DFT results

## Si vacancy near the interface of a HfO₂/SiO₂ stack on Si(110), 6.5 Å into the Si from interface 4, the lower (110) face of Si against SiO2, at a site bonded to 4 Si
HSE06 results
remark: one site in one model; this method missed its lab check
isotropic part of the 29Si hyperfine tensor at the atom with the largest spin, charge state -1: -386.9 MHz

## an O vacancy with added F near the interface of monoclinic HfO2(001) on amorphous SiO2, 0.5 Å into the monoclinic HfO2 from interface 2
HSE06 results
remark: one site in one model; this method missed its lab check
isotropic part of the 29Si hyperfine tensor at the atom with the largest spin, charge state -2: -128.8 MHz

## a Ge vacancy near the interface of SiO2 on Si0.5Ge0.5(001) strained to Si, 9.1 Å into the Si0.5Ge0.5 from interface 2, at a site bonded to 2 Ge + 2 Si
HSE06 results
remark: one site in one model; this method missed its lab check
isotropic part of the 29Si hyperfine tensor at the atom with the largest spin, charge state +1: -343.4 MHz

## O vacancy with added OH near the interface of SiO2 on Si(001) (model 2), 0.8 Å into the Si from interface 1
HSE06 results
remark: one site in one model; this method missed its lab check
isotropic part of the 29Si hyperfine tensor at the atom with the largest spin, charge state 0: -82.3 MHz